DFT results

KAgBr₂ (P3̄m1) was studied in PBEsol, where its mean atomic volume equals 28 Å³ per atom.